First-principles data

Crystal & Symmetry & Functional & Remark & Result \\
\hline
Ca2Au2Pb & P4/mbm & DFT (r2SCAN) & - & Ca 3d partial density of states at the Fermi level per eV per Ca atom 0.28; Au 5d partial density of states at the Fermi level per eV per Au atom 0.039; Pb 6s partial density of states at the Fermi level per eV per Pb atom 0.036; Pb 6p partial density of states at the Fermi level per eV per Pb atom 0.56 \\
Y$_4$CoTe & Pnma & DFT (r2SCAN) & - & per-atom electron population of the occupied Te(5p) states 4.4; occupied Te 5p band center relative to the Fermi level -4.29 eV \\
SrTa$_2$Ir$_2$ & I4/mmm & DFT (r2SCAN) & - & mean Bader effective charge Q$_B$ of Sr 1.36 e; mean Bader effective charge Q$_B$ of Ta 1.25 e; mean Bader effective charge Q$_B$ of Ir -1.93 e \\
Hf$_2$Sb$_3$Te & Cm & r2SCAN+rVV10 & - & mean atomic volume 24.6 Å3/atom \\
NiAuO$_2$ & P6$_3$/mmc & r2SCAN+U & metallic, and in good metals electrons carry most of the heat & B/G 3.44; longitudinal elastic wave velocity (v$_l$) 4.78 km/s; transverse sound velocity 2.19 km/s; average sound velocity 2.47 km/s; Debye characteristic temperature 325 K; minimum lattice thermal conductivity 1.0 W/mK \\
KInNbCl$_6$ & P$\bar{3}$1c & r2SCAN+rVV10 & - & electron band mass 5.90 mₑ \\
RbF·2H2O & Pmc21 & r2SCAN+rVV10 & - & in-plane electron effective mass 0.54 mₑ; density-of-states mass of conduction electrons 0.54 mₑ; effective DOS N$_c$ (T = 300 K) 9.8e+18 per cm³; E$_{CB2}$ − E$_{CB1}$ 1.93 eV; hole effective mass m$_h$* 6.7 mₑ; hole mass m$_h$ along the layers 6.0 mₑ \\
CsK$_3$Au$_2$H$_6$ & P$\bar{3}$m1 & hybrid DFT (HSE06) & - & calculated bandgap energy 2.27 eV \\
LaMgSn & P4/nmm & DFT (r2SCAN) & - & ρλ product along the least favorable axis 53.8 ×10⁻¹⁶ Ω m²; current spin polarisation P 40 % \\
Na$_3$Ce$_2$InS$_6$ & C2/m & DFT (r2SCAN) & - & per-atom electron population of the occupied S(3p) states 4.8; VBM-referenced center of mass of the occupied S 3p partial DOS -3.15 eV \\
MnNi$_8$ & I4/mmm & DFT (r2SCAN) & - & net magnetization 1.02 μ_B/atom \\
Ba$_2$Pd$_6$GeTe & C2/m & DFT (r2SCAN) & - & interband ε$_2$ averaged over 800–2500 nm 21 \\
CsCrGe$_2$Cl$_8$ & P$\bar{3}$ & r2SCAN+U+rVV10 & - & hole effective mass in the ab plane 4.3 mₑ; effective mass of holes in the c direction 2.3 mₑ \\
Y$_{12}$Ni$_6$In & Im$\bar{3}$ & DFT (r2SCAN) & - & EFG tensor eigenvalue V$_{zz}$ for In 0.00 ×10²¹ V/m² \\
Ba$_2$PdSn$_2$ & C2/m & DFT (r2SCAN) & - & abs. cross section per particle volume (small sphere in water, 400–700 nm) 18 μm²/μm³; abs. cross section per particle volume (small sphere in water, 700–1350 nm) 5.5 μm²/μm³ \\
BaNiGa & C2/m & r2SCAN+rVV10 & - & mean atomic volume 26.5 Å3/atom \\